First-principles data

| compound | system | functional | remark | lower limit of log_10[R$_{uptake}$(W(110))/R$_{uptake}$(Si$_{3}$N$_{4}$)] at 350 °C | upper estimate of log10 of the uptake rate on W(110) relative to Si$_{3}$N$_{4}$ at 350 °C |
|---|---|---|---|---|---|
| bare W(110) versus amorphous Si3N4 with 4.3 NH2 and 4.3 NH per nm² | initial uptake of bis(tert-butylimido)bis(dimethylamido)molybdenum after the inhibitor butanal (100 Pa; a layer with a one-molecule gap in each cell wherever it stays), precursor at 10 Pa | transition-state theory on r2SCAN+rVV10 (no better than guessing on published processes) | this method missed its lab check on sticking probabilities; first steps on ideal surfaces, not a film's selectivity; one patch of a glass that a learned potential made; the limits are for a further step that takes 1 s or no time; the slab has a lower form; this approach missed its lab check on selectivity; uptake on W(110) is rough | -11.9 | -10.4 |